According to HSE06 hybrid DFT, a substitutional Sr impurity at the Ba site in tetragonal TiBaO3 [P4mm, no. 99] (remark: the perfect host is probably unstable at 0 K) has a d_min(Sr–O), q = 0 of 2.68 Å and a Sr displacement from the ideal lattice site, charge state 0 of 0.09 Å.
According to HSE06 ΔSCF on r2SCAN+rVV10 geometries, a surface O atom (bonded to 3 La, and to C of the adsorbate; 0.3 Å below the adsorbate-free surface's top heavy atom) beside intact adsorbed acetylacetone (enol) on hydroxylated hexagonal La2O3(0001), with 10.0 OH per nm² (coverage 0.83 per nm²) (remark: its lab check passed, but had no case like this; one of several forms of this termination; the surface is metastable, as it has a lower form; the substrate's O line converged slowly; at best metastable, as a reacted form is lower; a bond of the surface opens; a little less sure, as it converged slowly) has an oxygen 1s core-electron binding energy shift (ΔCEBE) from the same level in the substrate of 1.91 eV.
At the r2SCAN+rVV10 level, a free-standing (-101) slab of monoclinic (P21/c) HfO2 with 8 cation layers (double-sided H2O adsorption, 3 per side per 35 Å² cell) (remark: not checked against measurements) shows an average metal–oxygen bond distance for surface O bonded to 3 cations of 2.08 Å, a mean Bader charge of 3-coordinate oxygen at the surface of -1.29 e, an average bond length of surface OH bonded to 1 metal atom of 2.09 Å, an average q_Bader of surface OH bound to 1 cation of -0.68 e, a mean metal–ligand bond length of surface OH species attached to 2 metal centres of 2.12 Å and a mean net Bader charge of OH bridging 2 cations at the surface of -0.67 e.
According to r2SCAN meta-GGA, diffusion of the pair of substitutional S and a vacancy on Co sites along the Σ5 (310)[001] symmetric tilt grain boundary in fluorite CoSi2 (remark: not checked against measurements; the defect's lowest form includes an antisite, and might come apart; a path might leave an antisite behind; a lower path may exist) has a migration energy along [1-30] of 4.56 eV.
According to r2SCAN meta-GGA, an O atom (bonded to 4 In; 2.78 Å from the defect) at interstitial H (charge -1; as H on metal; nearest metals In at 1.8 Å, In at 1.8 Å, In at 3.2 Å, In at 3.5 Å and In at 3.6 Å) in amorphous In-Zn-O with In:Zn = 2:1 (remark: not checked against measurements; a learned potential made the glass; usually not the lowest form at this charge; includes a lasting rearrangement of the glass; without the cell's charged background, about 0.2 eV higher per unit of positive charge; with the core hole its sign may differ) has an initial-state O 1s core-level shift (CLS) from the mean O binding energy in the defect-free film of 0.12 eV and an initial-state chemical shift of the O 1s XPS binding energy from the same atom's defect-free value of -0.19 eV.
At the r2SCAN with semicore states level, an O atom (bonded to 3 Ga at 1.84 to 1.95 Å) in amorphous In-Ga-O with In:Ga = 1:5 (melt-quench model no. 8, without defects) (remark: such values missed their lab check; a learned potential made the glass) shows a ¹⁷O quadrupolar coupling constant C_Q of 5.71 MHz.
According to r2SCAN meta-GGA, an O atom (bonded to 4 Zn; 3.11 Å from the defect) at an O vacancy holding one H (charge +1; as H on metal; the missing O was bonded to 1 In and 3 Zn; nearest metals Zn at 2.0 Å, Zn at 2.2 Å, In at 2.6 Å, Zn at 2.7 Å and Zn at 3.2 Å) in amorphous In-Zn-O with In:Zn = 1:5 (remark: not checked against measurements; a learned potential made the glass; without the cell's charged background, about 0.2 eV higher per unit of positive charge; with the core hole its sign may differ) has an initial-state O 1s core-level shift (CLS) from the mean O binding energy in the defect-free film of -0.23 eV and an initial-state chemical shift of the O 1s XPS binding energy from the same atom's defect-free value of -0.01 eV.
According to HISS, Zn on Y's site in cubic Y2O3 [Ia-3] (on the Y site with 6 O neighbours at a mean 2.28 Å, net spin 1 μB at charge 0 and 0 μB at charge -1) (remark: the same atoms are lower as another defect; such barriers missed their lab check, and real ones can be far lower) has an E_b,n (classical, CC diagram, q = 0 before capture) of 2.23 eV and a Marcus activation energy for electron capture by the defect in charge state 0 of 2.23 eV.
According to DFT (PBEsol), the band of the rock of CH3 bonded to N (the 2nd highest in wavenumber of 3 such; one mode per cell) at the reacting site after the step Si-H* + Mo(NtBu)2(NMe2)2 → Si-Mo(NtBu)2(NMe2)* + HNMe2 on H-passivated Si(100)-2×1 surface made up of H–Si–Si–H dimers (1.2 nm² surface cell) (remark: the product may have lower forms) has a harmonic vibrational wavenumber ν̃ of 1088 1/cm.
According to r2SCAN+rVV10 + harmonic transition-state theory on rescaled r2SCAN geometries and vibrations, Br hopping between interstitial positions in Ti5Si3 [P6_3/mcm, no. 193] (along the fastest direction [001], p(Br2) = 1 bar, assuming a dilute solution and no compound formation) (remark: not checked against measurements; one saddle of the network is mostly a move of host atoms, with an assumed prefactor; beyond the dilute limit, so only a formal value) has a log10 permeability in atoms/(m·s) at 100 °C of -16.5.
At the RPBE on r2SCAN geometries level, Cr diffusion by exchange with a vacancy in Os [P6_3/mmc, no. 194] (substitutional on the Os site, paired with V_Os) shows a m_Cr, lowest-energy state of 0 Bohr magnetons.
According to rev-vdW-DF2, the band of the O-H stretch of weakly hydrogen-bonded OH bonded to Si (the lower in wavenumber of 2 such; one mode per cell) at the reacting site before the step Sn-O-H* + HfCl4 → Sn-O-HfCl3* + HCl (earlier: SnCl4 binds at O-H and loses Cl as HCl, then H2O replaces the grafted group's Cl with OH, releasing HCl (three times)) on α-cristobalite SiO2(101) with 4.9 single silanols per nm² (1.6 nm² cell) (remark: such values missed their lab check in r2SCAN+rVV10) has a harmonic vibrational wavenumber ν̃ of 3524 1/cm.
At the DD-RSH-CAM level, a substitutional Co impurity at the Al site in ordered In0.25Al0.75P [P-43m, no. 215] (ordered alloy) (remark: a charge may not be stable; this method missed its lab check) shows a q_max (stable charge states) of 1 e.
According to RPBE, NH2 on the bare ruthenium (10-10) surface (non-dissociative adsorption, θ = 1.09 nm⁻²) has a shortest N-Ru bond length between adsorbate and surface of 2.12 Å.
According to rev-vdW-DF2, the ferromagnetic Ni(111) surface with one top-plane Ni atom replaced by Pt has a perpendicular height of platinum measured from the outermost atoms of the clean surface of 0.13 Å, an off-site relaxation distance of platinum of 0.13 Å, a shortest Pt–Ni distance of 2.51 Å, a QTAIM charge of Pt of -0.53 e, a magnetic moment change of the slab of -0.3 Bohr magnetons and a maximum displacement of the host atoms of 0.04 Å.
According to RPBE on rescaled r2SCAN geometries, a free-standing 2.93 nm thick (100) film of HfN [Fm-3m, no. 225] (at 300 K, for charge transport in the [011] direction in a slab of 13 atomic planes) (remark: not checked against measurements) has a ballistic conductance per unit width of 38.3 G₀/nm, a ballistic conductance per unit cross-sectional area of 1.00 ×10¹⁵ S/m², a ballistic G/A as a fraction of the bulk value of 0.886 and a σ/σ_bulk (same constant τ) of 0.792.
According to r2SCAN+rVV10, the etch step ClF3(g) → ClF2 (on 1 O) + F (on 1 Sn) (ClF3 breaking its Cl-F bond) on bare rutile SnO2(110) (1.29 nm² cell) (remark: sensitive to the slab's thickness) has a slab HOMO energy vs. vacuum before the reaction step of -7.83 eV, a lowest unoccupied orbital energy of the initial slab on the absolute vacuum scale of -6.43 eV and an outward supercell dipole with surface-bound products minus that of the starting surface of -0.15 e Å.
According to r2SCAN meta-GGA, an O atom (bonded to 2 In and 1 Ga; to 1 In and 1 Ga without the defect; 3.54 Å from the defect) at an O vacancy holding two H (charge 0; as two H on metals; the missing O was bonded to 1 In and 2 Ga; nearest metals Ga at 2.0 Å, Ga at 2.2 Å, In at 2.7 Å, In at 3.4 Å and In at 3.6 Å) in amorphous mixed oxide of indium, gallium and zinc in the atomic proportions 3:1:1 (remark: such values missed their lab check; a learned potential made the glass) has a ¹⁷O quadrupolar coupling constant C_Q of 5.67 MHz and a η (EFG) of 0.42.
At the r2SCAN-D4/SMD//B3LYP-D4 level, OH⁻-mediated Ti–O bond cleavage in the Ti(OH)3-OSi(OH)3 cluster model of titanium silicate in aqueous solution (hydrolysis reaction, 3 additional explicit waters, etchant concentration 1 mol/L) (remark: this method missed its lab check; the change with temperature is unreliable; the vibrations don't confirm a saddle; the metal has fewer neighbors than in many solids, so may react far more easily than its film; the metal may hold too few waters; ωB97M-V's barriers on metals are below measured ones; forms with a further bridge, which can be much lower, were left out) shows a log10(k_Eyring/s⁻¹) per bond at 80 °C with 1 mol/L etchant of 7.5.
At the RPBE-D3//r2SCAN+rVV10 level, SiH3(NMe2) adsorbed on amorphous Si3N4 with 4.3 F and 4.3 NH per nm² (coverage 0.86 per nm², intact) (remark: not checked against measurements; one small patch, and a learned potential made the glass; the surface is metastable, as it has a lower form) shows an adsorption energy (negative if bound) of -0.66 eV.
At the r2SCAN+rVV10 level, GaN(0001) at θ(F) = 0.75 ML with respect to top-layer Ga, with 1.9 × 10¹⁴ HF cm⁻² adsorbed (1.05 nm² supercell) (remark: a rebuilt layer, which a real surface needn't reach; the polar slab has an unscreened field) shows a Q_Bader (mean, before modification) of surface Ga that ends up bonded to 1 added F of 1.77 e, a ⟨q_Bader⟩ after modification, surface Ga coordinated by 1 added F of 1.87 e, an average intact back-bond distance to F and N prior to modification, for surface Ga subsequently coordinated by 1 added F of 1.966 Å and a ⟨d⟩ after modification (intact back bonds to F and N, surface Ga with 1 added F) of 1.994 Å.
According to HSE06 ΔSCF on r2SCAN+rVV10 geometries, a C atom (in C9H17N2Zr; bonded to H, 2 C and Zr; one of 5 alike) of the adsorbed product of the step Ge-H* + ZrCp(NMe2)3 → Ge-Zr(C5H5)(NMe2)2* + HNMe2 on hydrogen-passivated Ge(100)-2×1 surface with a single H on every dimer atom (θ = 0.78 nm⁻²) (remark: not checked against measurements; the product may have lower forms) has a core-level C 1s binding-energy shift relative to C bonded to H, 2 C and Zr in gaseous ZrCp(NMe2)3 of -0.20 eV.
According to r2SCAN meta-GGA, interstitial oxygen near the interface between amorphous Al2O3 and the underlying amorphous InGaZnO4 (5.0 Å inside a-Al2O3 from interface 2, coordinated by 1 O (q = +2) or 3 Al (q = -2), E_F = E_V of a-InGaZnO4, O2 molecule reference) (remark: one site in one model; not checked against measurements) has a formation energy of the 0 charge state of 0.60 eV.
At the HSE06 hybrid DFT level, a substitutional Ru impurity at the Cd site in CdTe (net magnetization 0 μB (q = +2), 1 μB (q = +1)) (remark: such values missed their lab check) shows a reorganization energy in charge state +2, from the optimized geometry of charge state +1 of 0.28 eV, a dimensionless Huang–Rhys coupling constant S for the defect relaxing in charge state +2 from its charge +1 geometry of 32, a 1D effective phonon energy ħΩ, charge +2, +2/+1 CCD of 8 meV, a reorganization energy in charge state +1, from the optimized geometry of charge state +2 of 0.30 eV, a dimensionless Huang–Rhys coupling constant S for the defect relaxing in charge state +1 from its charge +2 geometry of 32 and a 1D effective phonon energy ħΩ, charge +1, +2/+1 CCD of 9 meV.